r2SCAN+rVV10 run on GeLa₄Se₂Te (P2/m) finished: Bader volume averaged over La sites = 24.0 Å^3, Bader volume averaged over Ge sites = 37.0 Å^3, Bader volume averaged over Te sites = 40.6 Å^3, Bader volume averaged over Se sites = 34.4 Å^3
r2SCAN+rVV10 run on La3ScS6 (P21/m) finished: Bader volume averaged over La sites = 20.8 Å^3, Bader volume averaged over Sc sites = 10.5 Å^3, Bader volume averaged over S sites = 29.1 Å^3